Computed values

compound; symmetry; case; theory; average distance between the defect Mg atom and 3 neighboring C atoms [Å]; total spin magnetic moment [μ_B]
4H-SiC; P63mc; Mg on Si's site next to a vacancy of C, 4H polytype, charge -2, Cs symmetry; DFT (r2SCAN); 2.120; 0